First-principles data

- amorphous InGaZnO4 of low density (5.53 g/cm³), O atom (bonded to 1 In, 1 Ga and 1 Zn at 1.84 to 2.07 Å), defect-free, quenched sample 8: HSE06 on r2SCAN geometries (remark: such values missed their lab check; a learned potential made the glass) ¹⁷O quadrupole coupling C_Q (eQV_zz/h) 5.60 MHz